{"formula": "C5H7N5O2S", "sg": "P21/c", "xc": "r²SCAN+rVV10", "number of electrons in occupied 2p states per N atom": 3.2, "normalized first moment of the occupied N 2p projected density of states about the VBM [eV]": -5.16, "number of electrons in occupied 3p states per S atom": 1.4, "normalized first moment of the occupied S 3p projected density of states about the VBM [eV]": -8.33}
{"formula": "Zn4La2CaSi4", "sg": "Immm", "xc": "r2SCAN meta-GGA", "number of electrons in occupied 5d states per La atom": 2.6, "occupied La 5d band center relative to the Fermi level [eV]": -2.53, "number of electrons in occupied 4f states per La atom": 0.2, "occupied La 4f band center relative to the Fermi level [eV]": -1.95, "number of electrons in occupied 3d states per Zn atom": 9.9, "occupied Zn 3d band center relative to the Fermi level [eV]": -7.86}
{"formula": "La2Mg12Ga7", "sg": "P-3", "xc": "r2SCAN meta-GGA", "number of electrons in occupied 4p states per Ga atom": 3.4, "occupied Ga 4p band center relative to the Fermi level [eV]": -1.98}
{"formula": "Sn2Ho2O7 pyrochlore", "xc": "r2SCAN meta-GGA", "number of electrons in occupied 5d states per Ho atom": 1.1, "normalized first moment of the occupied Ho 5d projected density of states about the VBM [eV]": -2.54, "number of electrons in occupied 5s states per Sn atom": 0.6, "normalized first moment of the occupied Sn 5s projected density of states about the VBM [eV]": -6.19, "number of electrons in occupied 5p states per Sn atom": 0.9, "normalized first moment of the occupied Sn 5p projected density of states about the VBM [eV]": -3.67}
{"formula": "TiMn7Ca3Sr5O24", "sg": "Cm", "xc": "r²SCAN+U", "number of electrons in occupied 3d states per Mn atom": 4.8, "normalized first moment of the occupied Mn 3d projected density of states about the VBM [eV]": -4.24, "number of electrons in occupied 3d states per Ti atom": 2.0, "normalized first moment of the occupied Ti 3d projected density of states about the VBM [eV]": -3.50, "number of electrons in occupied 2p states per O atom": 5.1, "normalized first moment of the occupied O 2p projected density of states about the VBM [eV]": -2.45}
{"formula": "BiSn4Pd3Ba2", "sg": "P-4m2", "xc": "r2SCAN meta-GGA", "number of electrons in occupied 5p states per Sn atom": 2.9, "occupied Sn 5p band center relative to the Fermi level [eV]": -2.64, "number of electrons in occupied 6s states per Bi atom": 1.8, "occupied Bi 6s band center relative to the Fermi level [eV]": -11.39, "number of electrons in occupied 6p states per Bi atom": 3.3, "occupied Bi 6p band center relative to the Fermi level [eV]": -3.74}
{"formula": "Pd12Mn3Ge", "sg": "P4/mmm", "xc": "r2SCAN meta-GGA", "number of electrons in occupied 4p states per Ge atom": 2.5, "occupied Ge 4p band center relative to the Fermi level [eV]": -4.38}
{"formula": "Sc3Zn4In2", "sg": "C2/m", "xc": "r2SCAN meta-GGA", "number of electrons in occupied 3d states per Sc atom": 2.0, "occupied Sc 3d band center relative to the Fermi level [eV]": -1.45, "number of electrons in occupied 3d states per Zn atom": 9.9, "occupied Zn 3d band center relative to the Fermi level [eV]": -7.25, "number of electrons in occupied 5s states per In atom": 1.4, "occupied In 5s band center relative to the Fermi level [eV]": -5.98}
{"formula": "CrCo2Ni9", "sg": "P4/mmm", "xc": "r2SCAN meta-GGA", "number of electrons in occupied 3d states per Cr atom": 5.2, "occupied Cr 3d band center relative to the Fermi level [eV]": -1.96, "number of electrons in occupied 3d states per Co atom": 7.7, "occupied Co 3d band center relative to the Fermi level [eV]": -3.09, "number of electrons in occupied 3d states per Ni atom": 8.8, "occupied Ni 3d band center relative to the Fermi level [eV]": -2.41}
{"formula": "C4H7BrINS2", "sg": "Cc", "xc": "r²SCAN+rVV10", "number of electrons in occupied 3p states per S atom": 4.0, "normalized first moment of the occupied S 3p projected density of states about the VBM [eV]": -2.80, "number of electrons in occupied 5p states per I atom": 4.8, "normalized first moment of the occupied I 5p projected density of states about the VBM [eV]": -1.67, "number of electrons in occupied 4p states per Br atom": 5.5, "normalized first moment of the occupied Br 4p projected density of states about the VBM [eV]": -1.09}
{"formula": "2H-CrSe2", "xc": "r²SCAN+rVV10", "number of electrons in occupied 3d states per Cr atom": 5.0, "normalized first moment of the occupied Cr 3d projected density of states about the VBM [eV]": -2.00, "number of electrons in occupied 4p states per Se atom": 4.3, "normalized first moment of the occupied Se 4p projected density of states about the VBM [eV]": -2.81}
{"formula": "Y3Zn4Ga4", "sg": "Immm", "xc": "r2SCAN meta-GGA", "number of electrons in occupied 4p states per Ga atom": 3.0, "occupied Ga 4p band center relative to the Fermi level [eV]": -2.54}
{"formula": "Cs3KMn2Br9", "sg": "P-3m1", "xc": "r²SCAN+U+rVV10", "number of electrons in occupied 4p states per Br atom": 5.6, "occupied Br 4p band center relative to the Fermi level [eV]": -1.80}
{"formula": "Bi2TeSeBr2", "sg": "P3m1", "xc": "r²SCAN+rVV10", "number of electrons in occupied 6s states per Bi atom": 2.0, "normalized first moment of the occupied Bi 6s projected density of states about the VBM [eV]": -10.18, "number of electrons in occupied 6p states per Bi atom": 2.3, "number of electrons in occupied 5s states per Te atom": 1.9, "normalized first moment of the occupied Te 5s projected density of states about the VBM [eV]": -10.18, "number of electrons in occupied 5p states per Te atom": 4.2}
{"formula": "RhDySr3O6", "sg": "R-3c", "xc": "r2SCAN meta-GGA", "number of electrons in occupied 5d states per Dy atom": 1.3, "normalized first moment of the occupied Dy 5d projected density of states about the VBM [eV]": -3.43, "number of electrons in occupied 4d states per Rh atom": 7.3, "normalized first moment of the occupied Rh 4d projected density of states about the VBM [eV]": -2.39, "number of electrons in occupied 2p states per O atom": 5.1, "normalized first moment of the occupied O 2p projected density of states about the VBM [eV]": -2.93}
{"formula": "HfTiGe4", "sg": "Amm2", "xc": "r2SCAN meta-GGA", "number of electrons in occupied 5d states per Hf atom": 3.3, "occupied Hf 5d band center relative to the Fermi level [eV]": -3.29, "number of electrons in occupied 3d states per Ti atom": 3.0, "occupied Ti 3d band center relative to the Fermi level [eV]": -2.32, "number of electrons in occupied 4s states per Ge atom": 1.4, "occupied Ge 4s band center relative to the Fermi level [eV]": -9.29}
{"formula": "Al4Ga2PdCa", "sg": "P4/mmm", "xc": "r2SCAN meta-GGA", "number of electrons in occupied 3p states per Al atom": 2.1, "occupied Al 3p band center relative to the Fermi level [eV]": -3.71}
{"formula": "AuPtSr", "sg": "Imma", "xc": "r2SCAN meta-GGA", "number of electrons in occupied 5d states per Pt atom": 9.3, "occupied Pt 5d band center relative to the Fermi level [eV]": -2.95, "number of electrons in occupied 5d states per Au atom": 9.7, "occupied Au 5d band center relative to the Fermi level [eV]": -4.98}
{"formula": "Zr8C3As2N3", "sg": "P-3m1", "xc": "r2SCAN meta-GGA", "number of electrons in occupied 4d states per Zr atom": 2.7, "occupied Zr 4d band center relative to the Fermi level [eV]": -3.39, "number of electrons in occupied 2p states per C atom": 3.3, "occupied C 2p band center relative to the Fermi level [eV]": -2.98, "number of electrons in occupied 4s states per As atom": 1.5, "occupied As 4s band center relative to the Fermi level [eV]": -11.26}
{"formula": "Zn2Ir7Sr3", "sg": "R-3m", "xc": "r2SCAN meta-GGA", "number of electrons in occupied 5d states per Ir atom": 8.2, "occupied Ir 5d band center relative to the Fermi level [eV]": -2.49, "number of electrons in occupied 3d states per Zn atom": 10, "occupied Zn 3d band center relative to the Fermi level [eV]": -7.18}
{"formula": "Sr2CuSe2O6Cl2", "sg": "P21/c", "xc": "r²SCAN+U", "number of electrons in occupied 2p states per O atom": 5.0, "normalized first moment of the occupied O 2p projected density of states about the VBM [eV]": -2.94}
{"formula": "AgBaSb", "sg": "R3m", "xc": "r²SCAN+rVV10", "number of electrons in occupied 5p states per Ba atom": 6.0, "normalized first moment of the occupied Ba 5p projected density of states about the VBM [eV]": -14.13, "number of electrons in occupied 4d states per Ag atom": 9.9, "normalized first moment of the occupied Ag 4d projected density of states about the VBM [eV]": -5.22, "number of electrons in occupied 5s states per Sb atom": 1.8, "normalized first moment of the occupied Sb 5s projected density of states about the VBM [eV]": -9.32}
{"formula": "Zn2Ir4FeTi", "sg": "P4/mmm", "xc": "r2SCAN meta-GGA", "number of electrons in occupied 3d states per Ti atom": 2.9, "occupied Ti 3d band center relative to the Fermi level [eV]": -2.95, "number of electrons in occupied 3d states per Fe atom": 6.4, "occupied Fe 3d band center relative to the Fermi level [eV]": -3.86, "number of electrons in occupied 5d states per Ir atom": 8.2, "occupied Ir 5d band center relative to the Fermi level [eV]": -3.01}
{"formula": "Cu2Pd5Fe", "sg": "Fmm2", "xc": "r2SCAN meta-GGA", "number of electrons in occupied 3d states per Fe atom": 6.3, "occupied Fe 3d band center relative to the Fermi level [eV]": -4.02, "number of electrons in occupied 4d states per Pd atom": 9.4, "occupied Pd 4d band center relative to the Fermi level [eV]": -2.84, "number of electrons in occupied 3d states per Cu atom": 9.8, "occupied Cu 3d band center relative to the Fermi level [eV]": -2.17}